First-principles data

| Formula | Space group | System | Functional | Remark | Result |
|---|---|---|---|---|---|
| BaRh2SnAs | I4mm | Sb substituting for As, 1 in 5 | BEEF-vdW | - | density of states within about 0.4 eV of the Fermi level 0.543 states/eV per atom |
| CoIr₃Ni₃Ru₅ | #44 | - | PET-OMat-S (machine-learned potential) | - | bulk modulus 258 GPa |
| BiC₂Y₄Zn | #187 | - | SCAN+rVV10 | - | density of states within about 0.4 eV of the Fermi level 0.563 states/eV per atom |
| Ag₂Al₂Cu | #160 | neutral Ag-on-Cu antisite defect, vs. pure elements, 35 atoms/cell | HSE06 | doubtful: it includes the strain energy of another functional's geometry | defect formation energy 0.13 eV |